r2SCAN+rVV10 gives Pca2_1 ZrO2:(Y,Ga) with 6.25% Y and 6.25% Ga on the cation sublattice and 3.12% charge-compensating V_O on the O sublattice (cell and ions relaxed to zero stress, single Zr28Y2Ga2O62 SQS cell) a mean Z* of Y of 4.00 e, a mean Z* of Zr of 5.30 e, a mean Z* of Ga of 3.48 e and a mean Z* of O of -2.64 e. r2SCAN+rVV10 predicts that HfO2 (polar orthorhombic Pca2₁) doped with Y on 12.5% of the cation sublattice and charge-balanced by vacancies on 3.12% of O sites ((111) growth plane, 0% biaxial strain, disorder represented by a single quasi-random Hf28Y4O62 supercell) has a mean Z* of Y of 3.94 e, a mean Z* of Hf of 5.13 e and a mean Z* of O of -2.57 e. r2SCAN+rVV10 predicts that ZrO2 (polar orthorhombic Pca2₁) doped with Y on 6.25% of the cation sublattice and charge-balanced by vacancies on 1.56% of O sites ((111) growth plane, +1% biaxial strain, disorder represented by a single quasi-random Zr30Y2O63 supercell) has a mean Z* of Y of 3.98 e, a mean Z* of Zr of 5.34 e and a mean Z* of O of -2.67 e. r2SCAN+rVV10 gives polar orthorhombic (Pca21) HfO2 with Y on 6.25% of the cation sites and Ta on 6.25% of the cation sites (stress-free, one quasi-random Hf28Y2Ta2O64 cell) a mean Z* of Y of 4.00 e, a mean Z* of Hf of 5.22 e, a mean Z* of Ta of 6.18 e and a mean Z* of O of -2.60 e.